Calculated properties

When the (112̄0) surface plane of InGaPSb (R3m) (film thickness 4.3 Å) is calculated with DFT-PBEsol, the electron affinity is 3.57 eV.
We ran DFT (r2SCAN) on Si substituting for In (site 2 of 2) in In2Ga2AsSb3 (R3m) (1 in 8) and found that its lattice constant a is 4.409 Å, its lattice constant c is 43.06 Å, its mean distance from the doped site to its 4 nearest neighbours is 2.633 Å and its change in volume per atom is -0.906 %.